Relaxed structures from a DFT study of a regular Al-O bond near the interface of Al2O3 on cation-terminated In0.5Ga0.5As(001)

They can include metastable forms and reference structures, such as a clean host or a free molecule. Learned potentials proposed many of the starting structures, and made any amorphous part.

A reaction's end (Al58As48ClGa28H3In28O98), relaxed in r2SCAN:
264
Lattice="11.849 0 0 0 11.7451 0 0.4268 0.5867 31.418" pbc="T T T"
In 6.546 5.628 0.027
In 0.472 0.113 0.067
Ga 9.111 3.136 0.106
O 7.896 10.6 0.135
Ga 2.676 3.311 0.244
In 11.448 6.606 0.278
In 6.149 0.065 0.46
Ga 2.925 9.173 0.869
Ga 8.992 9.279 0.854
As 4.402 4.742 1.514
As 7.667 1.813 1.661
As 10.276 4.712 1.665
As 7.554 7.47 1.748
As 1.699 1.667 1.827
As 1.567 7.466 1.833
As 10.567 10.781 1.889
As 4.444 10.631 2.012
In 0.07 3.218 3.123
In 5.943 3.271 3.078
Ga 9.041 0.368 3.226
Ga 3.129 6.082 3.189
Ga 8.905 6.077 3.245
In 6.021 8.963 3.287
In 0.102 9.115 3.318
Ga 3.027 0.35 3.396
As 1.717 4.633 4.629
As 7.661 10.54 4.622
As 4.485 1.799 4.716
As 10.332 1.838 4.715
As 7.543 4.63 4.691
As 4.358 7.589 4.733
As 10.319 7.573 4.673
As 1.708 10.547 4.791
In 6.061 0.244 6.127
In 0.124 6.126 6.106
Ga 8.982 9.075 6.13
In 11.911 0.307 6.165
Ga 3.063 3.216 6.155
Ga 8.945 3.228 6.18
In 6.001 6.134 6.172
Ga 3.048 9.078 6.226
As 7.614 1.726 7.636
As 1.696 1.753 7.623
As 4.407 4.667 7.639
As 10.355 4.685 7.601
As 1.671 7.595 7.638
As 7.61 7.627 7.612
As 10.328 10.543 7.612
As 4.444 10.556 7.627
Ga 3.059 0.273 9.076
Ga 8.979 0.26 9.092
In 6.011 3.197 9.102
In 11.93 3.208 9.093
Ga 3.047 6.132 9.084
Ga 9.003 6.16 9.054
In 6.008 9.074 9.105
In 11.905 9.065 9.092
As 7.645 4.693 10.516
As 1.672 10.545 10.522
As 4.413 1.729 10.565
As 10.349 1.724 10.563
As 1.672 4.697 10.554
As 4.419 7.568 10.553
As 10.342 7.577 10.582
As 7.615 10.538 10.557
In 11.946 0.248 12.038
In 6.051 0.288 12.028
Ga 3.037 3.225 11.986
Ga 8.996 3.239 11.998
In 6.08 6.148 12.023
Ga 3.004 9.031 11.952
Ga 8.948 9.041 12.015
In 11.958 6.134 12.089
As 4.395 10.483 13.348
As 4.471 4.648 13.435
As 10.317 10.49 13.45
As 1.656 1.806 13.469
As 7.638 1.81 13.472
As 10.341 4.664 13.548
As 1.667 7.66 13.549
As 7.623 7.599 13.559
Ga 3.054 11.975 14.73
Ga 3.157 6.167 14.852
In 5.968 9.13 14.925
Ga 8.983 12.008 14.853
In 5.972 3.17 15.001
In 11.838 3.134 15.067
Ga 9.061 6.172 15.069
In 11.721 8.959 15.055
As 1.954 4.502 16.243
As 1.581 10.659 16.175
As 4.545 1.371 16.306
As 7.473 10.76 16.301
As 4.486 7.559 16.445
As 10.404 1.455 16.509
As 7.675 4.52 16.484
As 10.421 7.425 16.724
Ga 2.853 9.087 17.482
Ga 8.78 9.1 17.48
Ga 3.134 2.769 17.609
In 6.507 6.42 17.793
Ga 8.832 2.702 17.88
In 0.536 0.39 18.084
O 1.524 7.92 18.182
In 1.46 5.882 18.278
O 7.318 8.222 18.337
In 6.082 12.078 18.292
O 1.623 2.147 18.593
O 7.838 1.47 18.923
O 4.324 3.353 18.934
H 9.684 3.534 18.942
O 2.715 10.037 19.106
O 8.724 10.17 19.137
H 9.42 4.684 19.26
O 4.316 0.718 19.605
O 3.277 6.007 19.552
Cl 9.163 5.972 19.671
Al 1.186 8.695 19.719
Al 7.193 9.316 19.731
O 5.684 10.257 19.658
O 0.751 4.667 19.82
Al 4.569 4.845 19.79
O 5.973 5.916 19.775
O 11.399 9.337 19.821
O 11.671 11.774 19.987
Al 1.17 2.971 20.096
Al 10.169 10.68 20.123
Al 3.978 10.79 20.126
Al 4.403 2.262 20.582
Al 8.038 1.496 20.745
O 12.095 7.188 20.657
O 11.479 2.54 20.827
O 6.306 2.243 20.888
O 2.439 8.398 20.972
O 9.599 0.536 21.118
O 2.624 2.953 21.098
Al 3.147 6.849 21.083
O 7.22 8.248 21.188
Al 0.511 5.611 21.282
O 4.768 4.054 21.371
Al 6.244 6.736 21.355
Al 11.012 8.445 21.415
O 8.604 3.129 21.489
O 9.594 9.662 21.494
Al 11.44 0.876 21.643
O 3.235 10.688 21.826
Al 6.765 3.707 21.911
O 7.364 11.942 21.907
Al 10.329 3.341 21.958
O 2.187 5.679 22.042
O 4.612 6.927 22.015
O 4.34 1.268 22.187
O 11 4.978 22.228
O 1.271 0.961 22.397
O 6.964 5.456 22.352
Al 3.109 4.084 22.462
O 9.929 7.468 22.498
Al 8.492 8.607 22.514
O 0.402 9.183 22.509
Al 2.225 9.313 22.488
Al 6.018 1.107 22.614
Al 2.91 0.425 22.82
Al 9.01 11.489 22.798
O 10.888 11.502 23.073
O 11.038 2.372 23.264
O 6.562 2.714 23.358
Al 10.306 6.082 23.501
O 1.633 3.769 23.62
O 2.92 8.123 23.649
O 4.199 4.751 23.721
O 8.543 9.997 23.71
Al 1.061 2.09 23.805
Al 3.833 6.564 23.841
O 7.625 7.703 23.833
O 8.857 1.182 23.94
Al 11.866 10.3 23.852
Al 7.296 6.003 24.045
O 1.847 10.368 24.115
O 8.985 5.195 24.232
O 6.191 0.475 24.376
O 2.826 1.328 24.365
O 11.79 6.394 24.442
Al 7.359 1.787 24.607
Al 1.209 5.128 24.738
O 5.317 6.816 24.751
Al 10.335 1.675 24.89
Al 8.191 8.949 25.116
Al 2.438 8.998 25.119
O 12.115 1.444 25.235
O 6.84 4.791 25.249
O 11.054 9.573 25.236
Al 5.083 4.641 25.257
O 2.659 5.956 25.264
O 6.373 9.548 25.408
O 9.5 7.573 25.555
Al 8.573 4.147 25.708
Al 11.436 7.792 25.716
O 10.265 3.36 25.782
Al 3.721 1.467 25.892
Al 5.422 8.162 25.914
Al 6.098 11.233 25.851
O 4.671 3.02 25.979
O 7.858 2.527 26.074
O 1.275 8.325 26.229
O 3.758 8.756 26.24
O 9.769 0.498 26.268
O 1.061 4.312 26.314
O 4.592 11.802 26.542
O 8.615 9.699 26.712
Al 10.306 10.511 26.706
Al 0.765 1.049 26.846
O 4.564 5.355 26.913
Al 2.65 5.106 27.03
O 2.419 1.492 27.129
Al 11.443 3.666 27.093
O 11.169 6.574 27.053
Al 9.405 6.654 27.059
O 6.601 7.469 27.093
O 12.119 11.176 27.07
O 6.967 12.054 27.204
O 8.757 5.041 27.257
Al 8.483 1.273 27.366
Al 2.625 8.095 27.614
Al 4.888 3.658 27.75
O 11.572 2.069 27.872
O 1.944 6.45 27.992
Al 7.651 8.832 28.049
Al 5.628 6.328 28.139
O 3.133 3.808 28.215
O 10.842 9.447 28.214
O 4.191 7.551 28.423
Al 5.438 12.098 28.36
O 4.939 2.086 28.48
O 8.837 2.658 28.542
O 6.301 4.608 28.481
Al 12.132 6.204 28.453
O 8.887 7.459 28.474
O 6.075 9.706 28.451
Al 12.229 10.415 28.628
Al 8.047 4.215 28.724
O 11.768 4.494 28.69
O 1.977 9.522 28.701
Al 3.105 1.95 28.766
O 9.255 12.04 28.814
O 3.732 11.896 29.15
Al 10.569 1.415 29.228
Al 5.213 8.561 29.445
Al 10.013 8.471 29.468
O 8.456 9.495 29.533
O 11.454 7.181 29.685
O 11.761 11.773 29.724
O 6.212 7.112 29.754
Al 3.041 10.471 29.773
Al 8.096 11.155 29.794
O 6.54 12.023 29.834
O 1.738 2.13 29.919
Al 0.654 3.534 30.024
O 8.35 4.747 30.438
O 10.908 2.676 30.573
O 4.195 9.377 30.595
H 4.141 3.252 30.69
O 1.504 4.652 31.069
O 10.478 8.812 31.187
O 2.15 10.779 31.256

A reaction's end (Al58As48ClGa28H3In28O98), relaxed in r2SCAN:
264
Lattice="11.849 0 0 0 11.7451 0 0.4268 0.5867 31.418" pbc="T T T"
In 6.525 5.642 0.021
In 0.482 0.105 0.08
Ga 9.091 3.139 0.105
O 7.868 10.575 0.159
Ga 2.671 3.32 0.256
In 11.428 6.601 0.28
In 6.13 0.056 0.478
Ga 2.917 9.157 0.862
Ga 8.977 9.265 0.876
As 4.387 4.754 1.517
As 7.648 1.814 1.659
As 10.253 4.712 1.667
As 1.687 1.674 1.836
As 1.547 7.466 1.833
As 7.528 7.466 1.76
As 10.553 10.78 1.888
As 4.417 10.626 2.016
In 0.047 3.221 3.128
In 5.924 3.274 3.078
Ga 9.023 0.37 3.225
Ga 3.104 6.087 3.196
Ga 8.883 6.075 3.253
In 5.998 8.966 3.296
In 0.086 9.117 3.323
Ga 3.006 0.351 3.405
As 1.687 4.642 4.633
As 7.636 10.549 4.622
As 4.462 1.806 4.717
As 10.306 1.843 4.716
As 7.518 4.632 4.695
As 4.33 7.596 4.738
As 10.295 7.578 4.675
As 1.683 10.554 4.797
In 6.035 0.251 6.132
In 0.095 6.134 6.118
Ga 8.955 9.083 6.13
In 11.884 0.316 6.168
Ga 3.035 3.226 6.155
Ga 8.917 3.232 6.185
In 5.974 6.139 6.175
Ga 3.023 9.089 6.234
As 7.582 1.736 7.641
As 1.665 1.769 7.622
As 4.376 4.679 7.64
As 10.318 4.695 7.607
As 1.643 7.61 7.644
As 7.576 7.642 7.609
As 4.414 10.57 7.635
As 10.298 10.554 7.611
Ga 3.026 0.296 9.08
Ga 8.948 0.268 9.094
In 5.972 3.205 9.105
In 11.9 3.222 9.097
Ga 3.023 6.151 9.089
Ga 8.96 6.174 9.056
In 5.976 9.084 9.113
In 11.876 9.084 9.096
As 1.643 4.716 10.549
As 7.58 4.724 10.519
As 1.634 10.578 10.523
As 4.377 1.747 10.579
As 10.309 1.741 10.561
As 4.385 7.588 10.568
As 10.309 7.588 10.571
As 7.586 10.547 10.561
In 6.012 0.288 12.031
In 11.907 0.278 12.048
Ga 3.006 3.261 11.996
Ga 8.942 3.266 11.972
Ga 8.916 9.039 12.012
Ga 2.966 9.069 11.955
In 6.022 6.16 12.069
In 11.934 6.16 12.08
As 4.382 10.479 13.368
As 10.281 10.495 13.439
As 7.591 1.841 13.455
As 1.618 1.851 13.47
As 4.362 4.711 13.494
As 10.304 4.678 13.505
As 1.631 7.691 13.535
As 7.6 7.614 13.577
Ga 3.017 11.999 14.69
Ga 8.936 12.019 14.809
In 5.904 3.2 14.962
Ga 3.104 6.287 14.963
In 5.872 9.039 14.986
In 11.728 9.002 15.047
In 11.796 3.196 15.056
Ga 9.042 6.158 15.051
As 1.607 10.673 16.165
As 7.394 10.786 16.232
As 4.437 1.452 16.313
As 1.652 4.776 16.342
As 10.358 1.46 16.442
As 7.712 4.431 16.46
As 4.583 7.432 16.586
As 10.385 7.476 16.718
Ga 2.867 2.939 17.364
Ga 2.972 9.064 17.361
Ga 8.724 9.174 17.443
Ga 8.912 2.706 17.943
In 0.454 0.44 17.98
H 5.182 3.516 17.968
O 1.54 8.098 18.128
In 6.089 0.362 18.243
In 7.246 6.241 18.193
O 7.256 8.29 18.294
O 1.605 2.154 18.531
O 4.388 3.717 18.484
In 0.925 6.15 18.458
O 7.788 1.49 18.944
H 9.742 3.454 19
O 2.822 10.152 19.047
O 8.734 10.201 19.101
O 3.108 6.068 19.518
Al 1.391 9.091 19.558
O 4.368 0.848 19.652
Al 4.471 5.023 19.7
Cl 9.125 6.041 19.748
Al 7.197 9.337 19.731
O 5.726 10.354 19.663
O 5.923 5.991 19.789
O 11.522 9.338 19.816
O 0.738 4.569 19.857
O 11.686 11.761 19.93
Al 1.154 2.894 20.074
Al 10.199 10.624 20.096
Al 4.039 10.894 20.131
O 12 6.994 20.544
Al 8.037 1.464 20.741
Al 4.399 2.247 20.786
O 11.493 2.459 20.863
O 2.348 8.44 20.915
O 6.303 2.342 20.978
O 9.594 0.469 21.104
O 2.573 2.8 21.111
Al 3.019 6.869 21.051
O 4.528 4.077 21.18
O 7.166 8.267 21.193
Al 0.464 5.499 21.312
Al 11.066 8.338 21.323
Al 6.191 6.748 21.379
O 9.626 9.526 21.382
O 8.662 3.059 21.541
Al 11.46 0.795 21.621
O 3.246 10.685 21.804
O 7.36 11.968 21.932
Al 10.376 3.275 21.988
Al 7.001 3.679 22.005
O 4.523 6.904 21.969
O 2.124 5.675 22.063
O 4.361 1.231 22.304
O 10.978 4.909 22.293
O 1.259 0.882 22.439
Al 3.048 4.08 22.402
O 6.906 5.433 22.366
O 9.969 7.425 22.505
Al 8.533 8.553 22.459
O 0.394 9.093 22.506
Al 2.207 9.3 22.461
Al 6.047 1.111 22.704
Al 9.013 11.497 22.809
Al 2.892 12.102 22.886
O 10.883 11.435 23.025
O 11.044 2.328 23.313
O 6.628 2.708 23.432
Al 10.28 6.053 23.53
O 1.62 3.729 23.602
O 2.911 8.099 23.606
O 8.574 9.965 23.644
O 4.199 4.701 23.657
Al 1.047 2.047 23.82
Al 3.824 6.527 23.78
O 7.64 7.687 23.804
Al 11.846 10.233 23.815
O 8.877 1.147 23.987
Al 7.227 6.012 24.071
O 1.85 10.347 24.071
O 8.933 5.179 24.239
O 6.218 0.455 24.428
O 2.802 1.28 24.411
O 11.779 6.355 24.458
Al 7.392 1.748 24.682
Al 1.207 5.097 24.72
O 5.332 6.807 24.671
Al 10.341 1.683 24.943
Al 8.209 8.938 25.071
Al 2.44 8.965 25.08
Al 5.048 4.576 25.221
O 2.671 5.921 25.22
O 11.055 9.558 25.235
O 12.114 1.442 25.275
O 6.801 4.775 25.267
O 6.384 9.534 25.378
O 9.505 7.553 25.536
Al 8.547 4.152 25.723
Al 11.438 7.767 25.702
O 10.257 3.37 25.804
Al 3.709 1.432 25.923
Al 5.43 8.14 25.861
Al 6.109 11.199 25.895
O 4.653 2.984 25.977
O 7.864 2.529 26.125
O 1.28 8.31 26.201
O 3.765 8.727 26.196
O 9.77 0.5 26.315
O 1.067 4.297 26.308
O 4.597 11.775 26.569
O 8.615 9.693 26.677
Al 10.312 10.501 26.703
Al 0.764 1.039 26.879
O 4.554 5.34 26.876
Al 2.648 5.095 27.018
Al 11.45 3.664 27.103
O 11.164 6.575 27.059
Al 9.401 6.654 27.053
O 6.591 7.456 27.058
O 12.122 11.162 27.074
O 2.418 1.475 27.165
O 6.976 12.048 27.23
O 8.737 5.05 27.264
Al 8.486 1.279 27.42
Al 2.628 8.088 27.589
Al 4.884 3.652 27.742
O 11.569 2.069 27.892
O 1.942 6.447 27.968
Al 7.644 8.836 28.022
Al 5.619 6.323 28.111
O 3.134 3.808 28.215
O 10.832 9.451 28.219
O 4.186 7.543 28.401
O 6.058 9.7 28.415
Al 5.434 12.093 28.38
O 4.94 2.083 28.483
O 6.283 4.611 28.475
Al 12.134 6.209 28.455
O 8.877 7.469 28.458
O 8.819 2.673 28.575
Al 12.23 10.403 28.632
Al 8.03 4.227 28.733
O 11.776 4.497 28.694
O 1.984 9.515 28.683
Al 3.108 1.955 28.791
O 9.252 12.058 28.867
O 3.732 11.899 29.175
Al 10.588 1.408 29.259
Al 5.207 8.556 29.422
Al 9.996 8.473 29.465
O 8.438 9.502 29.511
O 6.211 7.113 29.729
O 11.454 7.191 29.681
O 11.777 11.765 29.729
Al 3.039 10.463 29.769
Al 8.089 11.153 29.819
O 1.734 2.135 29.933
O 6.527 12.007 29.852
Al 0.651 3.54 30.039
O 8.332 4.764 30.443
O 10.907 2.682 30.587
O 4.194 9.366 30.584
H 4.127 3.246 30.698
O 1.502 4.663 31.075
O 10.446 8.801 31.188
O 2.139 10.758 31.248

A reaction's end (Al58As48ClGa28H3In28O98), relaxed in r2SCAN:
264
Lattice="11.849 0 0 0 11.7451 0 0.4268 0.5867 31.418" pbc="T T T"
In 6.562 5.625 0.031
In 0.49 0.113 0.067
Ga 9.127 3.137 0.113
O 7.896 10.588 0.143
Ga 2.692 3.317 0.248
In 11.468 6.603 0.281
In 6.16 0.067 0.465
Ga 2.936 9.177 0.864
Ga 9.005 9.275 0.858
As 4.405 4.757 1.512
As 7.669 1.823 1.659
As 10.279 4.723 1.664
As 7.554 7.477 1.745
As 1.699 1.68 1.826
As 1.573 7.481 1.834
As 10.57 10.793 1.884
As 4.441 10.647 2.007
In 0.068 3.231 3.119
In 5.941 3.283 3.073
Ga 9.04 0.381 3.221
Ga 3.128 6.097 3.187
Ga 8.905 6.091 3.241
In 6.019 8.978 3.276
In 0.103 9.13 3.315
Ga 3.024 0.366 3.393
As 1.701 4.658 4.622
As 7.649 10.563 4.611
As 4.473 1.822 4.71
As 10.32 1.863 4.706
As 7.535 4.652 4.68
As 4.35 7.615 4.722
As 10.31 7.594 4.667
As 1.7 10.57 4.785
In 6.046 0.266 6.118
In 11.9 0.336 6.148
Ga 3.046 3.244 6.141
In 0.107 6.149 6.106
Ga 8.969 9.102 6.115
Ga 8.931 3.255 6.171
In 5.993 6.161 6.156
Ga 3.041 9.106 6.216
As 1.674 1.788 7.607
As 7.588 1.765 7.62
As 4.386 4.705 7.613
As 10.325 4.718 7.601
As 1.657 7.629 7.623
As 7.587 7.667 7.596
As 4.423 10.589 7.623
As 10.308 10.58 7.588
Ga 8.962 6.2 9.045
Ga 3.032 0.314 9.063
Ga 8.956 0.3 9.062
In 5.972 3.232 9.078
In 11.91 3.242 9.082
Ga 3.039 6.173 9.065
In 5.993 9.113 9.1
In 11.892 9.112 9.062
As 10.311 1.76 10.538
As 1.667 4.733 10.521
As 7.566 4.752 10.5
As 4.392 7.621 10.547
As 10.317 7.636 10.541
As 1.634 10.601 10.509
As 7.59 10.601 10.538
As 4.379 1.77 10.552
Ga 8.926 3.278 11.932
Ga 2.981 9.103 11.935
In 6.018 0.342 12.02
In 11.899 0.294 12.034
Ga 3.004 3.263 11.979
In 11.952 6.195 12.015
Ga 8.937 9.111 11.972
In 6.006 6.189 12.055
As 4.36 10.551 13.349
As 10.307 4.716 13.397
As 1.605 1.856 13.454
As 7.584 1.882 13.457
As 4.378 4.69 13.472
As 1.64 7.711 13.502
As 7.611 7.694 13.503
As 10.274 10.54 13.468
Ga 3.039 0.329 14.733
Ga 8.912 0.331 14.844
Ga 3.002 6.169 14.886
Ga 9.028 6.195 14.904
In 5.922 9.159 14.904
In 11.75 3.226 14.97
In 5.985 3.305 15.031
In 11.803 9.074 15.024
As 1.625 10.708 16.209
As 4.439 1.552 16.316
As 1.504 4.798 16.305
As 7.376 10.847 16.29
As 7.816 4.685 16.373
As 4.502 7.512 16.383
As 10.306 1.572 16.463
As 10.319 7.562 16.615
Ga 2.742 2.931 17.334
Ga 2.917 9.025 17.391
Ga 8.714 9.234 17.487
In 6.553 6.481 17.78
In 0.34 0.434 17.99
Ga 8.874 2.792 18.037
O 1.527 7.995 18.144
In 6.074 0.496 18.323
In 0.331 6.266 18.255
O 7.341 8.285 18.379
O 1.496 2.088 18.497
Cl 6.056 3.417 18.497
O 3.41 3.918 18.784
H 2.736 4.612 18.936
O 7.976 1.37 18.988
H 9.581 3.748 19.032
O 2.858 10.011 19.08
O 8.785 10.2 19.156
O 3.609 6.209 19.503
O 4.279 0.794 19.639
Al 1.404 8.989 19.575
O 0.863 4.62 19.709
Al 4.739 4.872 19.657
O 5.751 10.366 19.709
O 6.179 5.971 19.8
Al 7.23 9.368 19.79
O 11.558 9.327 19.864
Al 1.228 2.917 20.036
O 11.696 11.755 19.965
Al 4.04 10.834 20.146
Al 10.242 10.636 20.157
O 11.756 6.914 20.429
Al 8.085 1.382 20.798
Al 4.396 2.127 20.835
O 11.545 2.501 20.821
O 2.263 8.282 20.949
O 6.317 2.038 21.026
Al 3.207 6.841 21.004
O 9.66 0.478 21.179
O 2.641 2.834 21.156
O 4.816 3.944 21.22
Al 0.523 5.492 21.189
O 7.243 8.269 21.222
Al 11.053 8.322 21.344
Al 6.272 6.747 21.384
O 9.662 9.539 21.446
O 8.614 3.053 21.503
Al 11.488 0.841 21.661
O 3.202 10.582 21.786
Al 10.356 3.263 21.935
Al 6.795 3.623 21.912
O 2.195 5.644 21.924
O 4.626 6.95 22.044
O 7.443 11.816 21.977
O 11.035 4.888 22.202
O 4.369 1.056 22.314
O 6.971 5.397 22.343
O 1.3 0.88 22.43
Al 3.077 4.082 22.428
O 9.942 7.366 22.473
Al 8.552 8.548 22.512
Al 2.189 9.21 22.456
O 0.381 9.014 22.562
Al 6.087 0.993 22.671
Al 9.063 11.453 22.862
Al 2.878 11.985 22.935
O 10.929 11.43 23.085
O 11.069 2.3 23.248
O 6.582 2.663 23.392
Al 10.358 5.996 23.467
O 1.646 3.747 23.607
O 4.23 4.727 23.636
O 2.911 8.074 23.636
O 8.633 9.921 23.717
Al 1.106 2.047 23.809
Al 3.867 6.546 23.79
O 7.643 7.647 23.827
Al 11.864 10.201 23.843
O 8.895 1.156 23.978
Al 7.376 5.934 24.014
O 1.88 10.345 24.056
O 9.032 5.13 24.219
O 2.825 1.276 24.408
O 11.811 6.337 24.442
O 6.268 12.161 24.425
Al 7.392 1.762 24.646
Al 1.235 5.086 24.747
O 5.301 6.762 24.775
Al 10.373 1.66 24.911
Al 8.217 8.892 25.119
Al 2.465 8.967 25.097
Al 5.089 4.679 25.23
O 6.865 4.773 25.242
O 2.705 5.893 25.244
O 12.144 1.455 25.255
O 11.083 9.528 25.26
O 6.4 9.505 25.406
O 9.514 7.532 25.563
Al 8.596 4.122 25.721
Al 11.454 7.745 25.707
O 10.291 3.341 25.79
Al 3.747 1.464 25.912
Al 5.442 8.122 25.916
Al 6.138 11.185 25.895
O 4.672 3.038 25.96
O 7.881 2.511 26.11
O 1.304 8.292 26.203
O 3.782 8.75 26.222
O 1.088 4.289 26.327
O 9.8 12.223 26.291
O 4.628 11.794 26.554
O 8.637 9.672 26.709
Al 10.331 10.485 26.713
Al 0.793 1.04 26.861
O 4.59 5.353 26.924
Al 2.68 5.09 27.032
Al 11.467 3.651 27.104
Al 9.428 6.633 27.074
O 11.193 6.555 27.061
O 6.628 7.447 27.098
O 12.153 11.161 27.067
O 2.446 1.485 27.151
O 7.001 12.028 27.234
O 8.784 5.02 27.265
Al 8.514 1.252 27.39
Al 2.649 8.088 27.605
Al 4.916 3.657 27.733
O 11.595 2.058 27.885
O 1.969 6.443 27.982
Al 5.652 6.314 28.146
Al 7.674 8.814 28.051
O 3.163 3.804 28.224
O 10.863 9.445 28.226
O 4.213 7.552 28.411
O 6.098 9.692 28.445
Al 5.459 12.099 28.369
O 4.967 2.085 28.465
O 6.329 4.595 28.483
Al 12.161 6.196 28.461
O 8.913 7.445 28.485
O 8.879 2.646 28.563
Al 0.403 10.413 28.633
Al 8.072 4.199 28.734
O 11.789 4.487 28.697
O 2.003 9.518 28.689
Al 3.132 1.956 28.779
O 9.274 12.029 28.838
Al 10.581 1.418 29.24
O 3.758 11.901 29.164
Al 5.231 8.555 29.442
Al 10.034 8.465 29.476
O 8.473 9.484 29.536
O 11.484 7.183 29.686
O 11.784 11.772 29.724
O 6.224 7.103 29.757
Al 3.062 10.47 29.767
Al 8.105 11.142 29.802
O 6.552 12.016 29.843
O 1.761 2.133 29.929
Al 0.673 3.532 30.035
O 8.367 4.744 30.442
O 10.93 2.675 30.588
O 4.213 9.374 30.592
H 4.158 3.244 30.7
O 1.523 4.662 31.067
O 10.493 8.806 31.194
O 2.161 10.774 31.244
